Relaxed structures from a DFT study of Ni on Ga's site at the P core of the Lomer edge dislocation in GaP (F-43m)

They can include metastable forms and reference structures, such as a clean host or a free molecule. Learned potentials proposed many of the starting structures, and made any amorphous part.

The defect in the dipole's cell (Ga279NiP280, net moment 1 μB), relaxed in r2SCAN:
560
Lattice="19.1433 -19.3605 -1.9294 19.1434 19.3605 1.9258 0 0 15.4207" pbc="T T T"
Ga 19.173 -17.295 -0.006
P 17.38 -15.851 -0.001
P 21.191 -15.914 -0.003
Ga 19.662 -11.768 -0.002
Ga 23.499 -11.805 -0.003
Ga 15.91 -11.676 -0.004
Ga 12.148 -11.512 -0.004
P 25.496 -10.456 -0.003
P 21.599 -10.386 -0.003
P 10.209 -10.256 -0.002
P 14.078 -10.262 -0.003
P 17.82 -10.336 -0.003
Ga 8.287 -6.419 0
Ga 12.124 -6.419 -0.002
Ga 15.878 -6.308 -0.004
Ga 19.601 -6.223 -0.003
Ga 23.46 -6.206 -0.003
Ga 27.393 -6.119 -0.003
Ga 31.315 -6.116 -0.003
P 10.206 -5.17 -0.001
P 6.458 -5.022 0.001
P 13.954 -5.022 -0.003
P 17.662 -4.841 -0.002
P 21.473 -4.828 -0.002
P 25.36 -4.77 -0.003
P 33.336 -4.766 -0.003
P 29.349 -4.653 -0.003
Ga 8.989 -1.199 0
Ga 11.421 -1.2 -0.001
Ga 5.318 -0.789 0
Ga 15.096 -0.79 -0.002
Ga 1.465 -0.708 0
Ga 18.95 -0.713 -0.002
Ga 22.836 -0.669 -0.002
Ga 26.794 -0.572 -0.003
Ga 35.847 -0.637 -0.004
Ni 32 -0.522 0.001
P 31.511 -1.867 1.806
P 18.781 -18.643 1.921
Ga 17.59 -14.503 1.926
Ga 21.4 -14.55 1.925
P 23.411 -13.202 1.925
P 19.548 -13.133 1.927
P 15.833 -12.999 1.923
Ga 10.207 -8.968 1.926
Ga 14.072 -8.971 1.924
Ga 17.827 -8.997 1.924
Ga 21.606 -8.998 1.925
Ga 25.491 -9.023 1.925
Ga 29.353 -9.03 1.925
P 8.271 -7.707 1.928
P 12.143 -7.707 1.925
P 15.947 -7.623 1.924
P 19.693 -7.592 1.925
P 23.535 -7.612 1.925
P 27.419 -7.563 1.924
Ga 10.202 -3.895 1.927
Ga 6.563 -3.714 1.929
Ga 13.846 -3.713 1.924
Ga 17.473 -3.484 1.925
Ga 21.293 -3.452 1.925
Ga 25.237 -3.367 1.924
Ga 33.419 -3.328 1.902
Ga 29.41 -3.2 1.921
P 8.453 -2.438 1.927
P 11.956 -2.44 1.927
P 4.909 -2.127 1.927
P 15.502 -2.128 1.926
P 19.288 -2.064 1.926
P 23.147 -2.033 1.925
P 35.539 -2.024 1.914
P 27.159 -1.931 1.922
Ga 7.864 1.831 1.927
Ga 12.55 1.828 1.927
Ga 3.888 2.016 1.927
Ga 16.529 2.014 1.927
Ga 20.391 2.06 1.926
Ga 24.179 2.119 1.923
Ga 34.554 2.122 1.888
Ga 31.01 2.519 1.881
Ga 27.71 2.561 1.907
P 10.209 2.983 1.927
P 5.997 3.328 1.926
P 14.421 3.325 1.928
P 18.374 3.442 1.927
P 22.194 3.494 1.926
P 25.767 3.767 1.923
P 32.941 3.754 1.918
P 29.372 4.096 1.914
Ga 8.273 7.418 1.927
Ga 12.145 7.419 1.927
Ga 16.06 7.555 1.927
Ga 19.898 7.591 1.927
Ga 23.648 7.689 1.926
Ga 27.414 7.847 1.923
P 10.208 8.883 1.927
P 14.064 8.904 1.927
P 17.961 8.972 1.927
P 21.737 9.026 1.927
P 25.483 9.097 1.926
Ga 19.951 13.142 1.927
Ga 23.677 13.053 1.927
Ga 16.092 13.161 1.927
P 18.079 14.537 1.926
P 21.892 14.521 1.926
Ga 19.163 -17.301 3.85
P 17.36 -15.867 3.85
P 33.331 -4.753 3.837
P 29.35 -4.655 3.845
Ga 35.851 -0.666 3.84
Ga 26.791 -0.579 3.844
Ga 31.896 -0.605 3.79
P 34.034 0.793 3.827
P 28.233 1.295 3.848
P 30.472 1.288 3.847
Ga 25.663 5.088 3.848
Ga 33.04 5.077 3.841
Ga 29.36 5.347 3.839
P 27.427 6.562 3.848
P 31.286 6.566 3.849
Ga 18.25 15.919 3.85
P 21.182 -15.918 3.852
Ga 19.66 -11.769 3.854
Ga 23.498 -11.805 3.852
Ga 15.908 -11.676 3.85
Ga 12.147 -11.515 3.851
P 25.494 -10.457 3.852
P 21.597 -10.387 3.853
P 10.208 -10.258 3.853
P 14.077 -10.263 3.852
P 17.818 -10.337 3.852
Ga 8.287 -6.42 3.855
Ga 12.123 -6.419 3.853
Ga 15.877 -6.308 3.852
Ga 19.6 -6.223 3.852
Ga 23.459 -6.206 3.852
Ga 27.388 -6.122 3.851
Ga 31.317 -6.119 3.852
P 10.206 -5.17 3.854
P 6.457 -5.023 3.856
P 13.954 -5.022 3.853
P 17.662 -4.841 3.853
P 21.472 -4.828 3.853
P 25.359 -4.77 3.851
Ga 8.988 -1.199 3.855
Ga 11.42 -1.199 3.854
Ga 5.314 -0.789 3.855
Ga 15.096 -0.79 3.853
Ga 1.457 -0.71 3.852
Ga 18.951 -0.714 3.853
Ga 22.837 -0.669 3.851
P 7.423 0.509 3.853
P 12.989 0.506 3.856
P 3.514 0.669 3.853
P 16.898 0.667 3.854
P 20.773 0.715 3.853
P 24.659 0.787 3.852
Ga 10.208 4.454 3.854
Ga 6.156 4.715 3.854
Ga 14.259 4.713 3.855
Ga 18.16 4.809 3.854
Ga 21.975 4.853 3.854
P 8.25 5.969 3.854
P 12.167 5.969 3.855
P 16.149 6.156 3.855
P 20.015 6.223 3.855
P 23.725 6.365 3.853
Ga 14.068 10.34 3.854
Ga 17.95 10.365 3.855
Ga 21.727 10.366 3.855
Ga 25.485 10.389 3.853
P 23.61 11.737 3.854
P 12.139 11.798 3.854
P 16.022 11.751 3.853
P 19.862 11.771 3.854
Ga 22.078 15.879 3.854
P 20.264 17.299 3.851
P 18.78 -18.644 5.78
Ga 21.396 -14.552 5.78
Ga 17.581 -14.513 5.78
P 23.408 -13.204 5.779
P 19.541 -13.139 5.779
P 15.834 -12.997 5.78
Ga 10.207 -8.97 5.781
Ga 14.071 -8.973 5.78
Ga 17.826 -8.998 5.779
Ga 21.605 -8.997 5.779
Ga 25.49 -9.024 5.78
Ga 29.352 -9.031 5.78
P 8.272 -7.709 5.783
P 12.142 -7.708 5.78
P 15.946 -7.624 5.779
P 19.692 -7.592 5.78
P 23.535 -7.612 5.78
P 27.419 -7.563 5.779
Ga 10.202 -3.895 5.782
Ga 6.563 -3.714 5.784
Ga 13.846 -3.713 5.779
Ga 17.473 -3.484 5.78
Ga 21.293 -3.452 5.78
Ga 25.232 -3.371 5.779
Ga 33.465 -3.37 5.774
Ga 29.361 -3.23 5.775
P 8.453 -2.438 5.782
P 11.956 -2.439 5.783
P 4.909 -2.127 5.782
P 15.502 -2.128 5.781
P 19.289 -2.063 5.781
P 23.148 -2.032 5.78
P 35.547 -2.027 5.775
P 27.157 -1.927 5.778
P 31.544 -1.924 5.766
Ga 7.86 1.83 5.782
Ga 12.55 1.828 5.783
Ga 3.882 2.015 5.781
Ga 16.529 2.014 5.782
Ga 20.391 2.06 5.781
Ga 24.177 2.118 5.78
Ga 34.519 2.108 5.764
Ga 27.703 2.571 5.775
Ga 31 2.564 5.772
P 10.207 2.983 5.782
P 5.992 3.327 5.781
P 14.421 3.325 5.783
P 18.374 3.442 5.782
P 22.193 3.494 5.782
P 25.759 3.772 5.78
P 32.941 3.768 5.777
P 29.353 4.118 5.778
Ga 8.271 7.418 5.782
Ga 12.145 7.418 5.782
Ga 16.06 7.555 5.783
Ga 19.898 7.591 5.782
Ga 23.648 7.689 5.78
Ga 27.415 7.845 5.776
P 10.208 8.882 5.782
P 14.065 8.904 5.782
P 17.961 8.972 5.783
P 21.737 9.026 5.782
P 25.483 9.096 5.78
Ga 19.951 13.142 5.781
Ga 23.677 13.052 5.783
Ga 16.091 13.167 5.774
P 18.08 14.539 5.778
P 21.893 14.52 5.781
Ga 19.163 -17.301 7.711
P 17.36 -15.867 7.71
P 21.182 -15.918 7.707
Ga 19.66 -11.77 7.705
Ga 23.498 -11.806 7.706
Ga 15.908 -11.677 7.71
Ga 12.147 -11.515 7.711
P 25.494 -10.457 7.707
P 21.597 -10.388 7.705
P 10.208 -10.258 7.71
P 14.077 -10.263 7.708
P 17.818 -10.337 7.707
Ga 8.287 -6.42 7.71
Ga 12.123 -6.419 7.708
Ga 15.877 -6.308 7.706
Ga 19.6 -6.223 7.707
Ga 23.458 -6.207 7.707
Ga 27.384 -6.126 7.708
Ga 31.321 -6.126 7.708
P 10.206 -5.17 7.709
P 6.457 -5.023 7.711
P 13.954 -5.022 7.707
P 17.662 -4.84 7.708
P 21.473 -4.827 7.708
P 25.359 -4.77 7.708
P 33.34 -4.766 7.707
P 29.351 -4.657 7.708
Ga 8.988 -1.198 7.71
Ga 11.419 -1.199 7.709
Ga 5.313 -0.789 7.71
Ga 15.096 -0.79 7.709
Ga 1.457 -0.712 7.71
Ga 18.952 -0.714 7.709
Ga 22.837 -0.67 7.708
Ga 35.858 -0.67 7.707
Ga 26.79 -0.579 7.708
Ga 31.912 -0.581 7.707
P 7.422 0.509 7.709
P 12.989 0.506 7.711
P 3.513 0.668 7.709
P 16.898 0.667 7.709
P 20.773 0.715 7.709
P 24.659 0.787 7.709
P 34.037 0.789 7.706
P 28.231 1.296 7.707
P 30.471 1.294 7.707
Ga 10.208 4.454 7.71
Ga 6.154 4.714 7.709
Ga 14.259 4.712 7.71
Ga 18.16 4.809 7.71
Ga 21.974 4.854 7.709
Ga 25.66 5.091 7.708
Ga 33.042 5.084 7.707
Ga 29.352 5.36 7.707
P 8.249 5.969 7.709
P 12.166 5.969 7.71
P 16.149 6.156 7.711
P 20.014 6.224 7.71
P 23.722 6.367 7.709
P 27.42 6.57 7.708
P 31.284 6.569 7.707
Ga 14.07 10.339 7.709
Ga 17.949 10.367 7.708
Ga 21.728 10.366 7.71
Ga 25.486 10.386 7.709
P 23.611 11.735 7.71
P 12.14 11.797 7.708
P 16.02 11.756 7.705
P 19.862 11.772 7.709
Ga 18.258 15.914 7.707
Ga 22.079 15.878 7.708
P 20.265 17.299 7.707
P 18.781 -18.643 9.639
Ga 17.59 -14.503 9.634
Ga 21.4 -14.55 9.634
P 23.411 -13.202 9.634
P 19.548 -13.133 9.632
P 15.833 -12.999 9.637
Ga 10.207 -8.968 9.637
Ga 14.072 -8.972 9.635
Ga 17.827 -8.998 9.634
Ga 21.605 -8.998 9.633
Ga 25.49 -9.024 9.635
Ga 29.352 -9.031 9.635
P 8.271 -7.708 9.638
P 12.143 -7.707 9.635
P 15.947 -7.623 9.634
P 19.693 -7.592 9.635
P 23.535 -7.612 9.635
P 27.419 -7.563 9.636
Ga 10.203 -3.894 9.637
Ga 6.563 -3.714 9.639
Ga 13.846 -3.713 9.634
Ga 17.474 -3.484 9.635
Ga 21.293 -3.453 9.636
Ga 25.232 -3.371 9.637
Ga 33.465 -3.37 9.641
Ga 29.362 -3.23 9.641
P 8.453 -2.438 9.637
P 11.956 -2.439 9.637
P 4.909 -2.127 9.638
P 15.502 -2.128 9.636
P 19.289 -2.064 9.636
P 23.148 -2.032 9.637
P 35.547 -2.027 9.638
P 27.157 -1.928 9.637
P 31.544 -1.924 9.649
Ga 7.86 1.83 9.637
Ga 12.55 1.828 9.638
Ga 3.882 2.014 9.638
Ga 16.529 2.013 9.637
Ga 20.391 2.06 9.637
Ga 24.177 2.118 9.638
Ga 34.52 2.108 9.649
Ga 27.703 2.571 9.639
Ga 31 2.564 9.643
P 10.207 2.983 9.637
P 5.992 3.327 9.636
P 14.421 3.325 9.638
P 18.374 3.441 9.637
P 22.193 3.494 9.637
P 25.76 3.771 9.636
P 32.942 3.768 9.637
P 29.353 4.118 9.637
Ga 8.271 7.417 9.637
Ga 12.145 7.418 9.637
Ga 16.061 7.555 9.638
Ga 19.897 7.593 9.637
Ga 23.648 7.689 9.638
Ga 27.415 7.845 9.64
P 10.208 8.882 9.637
P 14.065 8.904 9.637
P 17.959 8.976 9.638
P 21.737 9.026 9.638
P 25.483 9.096 9.638
Ga 19.953 13.141 9.637
Ga 23.677 13.052 9.637
Ga 16.098 13.157 9.637
P 18.082 14.538 9.636
P 21.893 14.521 9.636
Ga 19.173 -17.295 11.566
P 17.38 -15.85 11.56
P 21.191 -15.915 11.562
Ga 19.662 -11.768 11.561
Ga 23.499 -11.805 11.562
Ga 15.91 -11.676 11.564
Ga 12.148 -11.512 11.565
P 25.495 -10.457 11.563
P 21.599 -10.386 11.561
P 10.209 -10.256 11.564
P 14.078 -10.262 11.563
P 17.82 -10.336 11.562
Ga 8.287 -6.419 11.566
Ga 12.124 -6.419 11.563
Ga 15.878 -6.308 11.562
Ga 19.6 -6.224 11.562
Ga 23.459 -6.207 11.563
Ga 27.389 -6.121 11.564
Ga 31.317 -6.119 11.563
P 10.206 -5.17 11.564
P 6.457 -5.022 11.566
P 13.954 -5.022 11.562
P 17.663 -4.841 11.563
P 21.473 -4.828 11.563
P 25.359 -4.77 11.564
P 33.332 -4.754 11.577
P 29.351 -4.654 11.571
Ga 8.988 -1.198 11.565
Ga 11.42 -1.199 11.564
Ga 5.314 -0.789 11.566
Ga 15.097 -0.79 11.564
Ga 1.457 -0.71 11.567
Ga 18.951 -0.714 11.564
Ga 22.838 -0.669 11.565
Ga 35.852 -0.666 11.572
Ga 26.792 -0.579 11.572
Ga 31.897 -0.604 11.624
P 7.423 0.509 11.564
P 12.989 0.506 11.566
P 3.515 0.669 11.565
P 16.898 0.667 11.565
P 20.773 0.714 11.564
P 24.659 0.787 11.565
P 34.035 0.794 11.584
P 28.233 1.295 11.566
P 30.472 1.288 11.568
Ga 10.208 4.454 11.565
Ga 6.156 4.714 11.564
Ga 14.259 4.713 11.565
Ga 18.16 4.809 11.565
Ga 21.975 4.853 11.565
Ga 25.663 5.087 11.568
Ga 33.041 5.077 11.573
Ga 29.36 5.347 11.576
P 8.25 5.969 11.564
P 12.167 5.969 11.565
P 16.149 6.156 11.565
P 20.014 6.224 11.565
P 23.725 6.365 11.565
P 27.427 6.562 11.568
P 31.286 6.566 11.565
Ga 14.07 10.339 11.565
Ga 17.949 10.367 11.567
Ga 21.727 10.367 11.565
Ga 25.485 10.389 11.565
P 23.61 11.737 11.565
P 12.14 11.797 11.566
P 16.021 11.756 11.569
P 19.862 11.772 11.565
Ga 18.258 15.913 11.566
Ga 22.08 15.878 11.565
P 20.265 17.299 11.564
P 18.795 -18.639 13.491
Ga 17.595 -14.5 13.49
Ga 21.402 -14.549 13.49
P 23.413 -13.201 13.49
P 19.551 -13.13 13.49
P 15.835 -12.998 13.491
Ga 10.208 -8.967 13.492
Ga 14.072 -8.971 13.49
Ga 17.828 -8.998 13.49
Ga 21.606 -8.998 13.49
Ga 25.492 -9.023 13.49
Ga 29.353 -9.03 13.49
P 8.271 -7.707 13.493
P 12.143 -7.707 13.491
P 15.947 -7.623 13.49
P 19.693 -7.592 13.49
P 23.535 -7.612 13.49
P 27.419 -7.563 13.491
Ga 10.203 -3.895 13.492
Ga 6.563 -3.714 13.495
Ga 13.846 -3.713 13.489
Ga 17.473 -3.484 13.491
Ga 21.293 -3.452 13.491
Ga 25.238 -3.367 13.492
Ga 33.42 -3.329 13.511
Ga 29.413 -3.198 13.496
P 8.453 -2.437 13.492
P 11.956 -2.439 13.492
P 4.909 -2.127 13.493
P 15.502 -2.128 13.492
P 19.288 -2.064 13.492
P 23.148 -2.033 13.492
P 35.54 -2.024 13.499
P 27.16 -1.931 13.494
Ga 7.863 1.83 13.492
Ga 12.55 1.828 13.493
Ga 3.888 2.016 13.492
Ga 16.529 2.014 13.492
Ga 20.391 2.06 13.492
Ga 24.179 2.119 13.494
Ga 34.555 2.122 13.524
Ga 31.01 2.519 13.534
Ga 27.711 2.56 13.507
P 10.209 2.983 13.492
P 5.996 3.328 13.491
P 14.421 3.325 13.493
P 18.374 3.442 13.493
P 22.194 3.494 13.492
P 25.767 3.766 13.493
P 32.941 3.753 13.496
P 29.372 4.097 13.5
Ga 8.272 7.418 13.492
Ga 12.146 7.418 13.492
Ga 16.06 7.555 13.493
Ga 19.898 7.591 13.492
Ga 23.648 7.689 13.492
Ga 27.414 7.847 13.492
P 10.208 8.882 13.492
P 14.065 8.904 13.493
P 17.961 8.972 13.493
P 21.737 9.026 13.492
P 25.482 9.097 13.492
Ga 19.951 13.142 13.493
Ga 23.676 13.053 13.493
Ga 16.091 13.167 13.499
P 18.08 14.539 13.495
P 21.892 14.521 13.492
P 31.518 -1.864 13.609
P 7.426 0.509 15.419
P 12.989 0.506 15.421
P 3.521 0.67 15.42
P 16.897 0.667 15.42
P 20.771 0.714 15.419
P 24.657 0.785 15.419
P 34.03 0.805 15.415
P 30.517 1.161 15.418
P 28.26 1.272 15.418
Ga 10.209 4.454 15.42
Ga 6.158 4.715 15.419
Ga 14.259 4.713 15.421
Ga 18.16 4.809 15.42
Ga 21.975 4.853 15.419
Ga 25.661 5.088 15.418
Ga 33.042 5.079 15.417
Ga 29.357 5.353 15.418
P 8.251 5.97 15.42
P 12.167 5.969 15.42
P 16.149 6.156 15.421
P 20.014 6.223 15.42
P 23.724 6.366 15.419
P 27.424 6.565 15.418
P 31.286 6.568 15.417
Ga 14.068 10.34 15.42
Ga 17.95 10.365 15.42
Ga 21.727 10.366 15.42
Ga 25.485 10.389 15.419
P 23.61 11.737 15.42
P 12.139 11.799 15.42
P 16.022 11.751 15.421
P 19.862 11.771 15.42
Ga 18.25 15.919 15.422
Ga 22.079 15.879 15.42
P 20.265 17.299 15.42
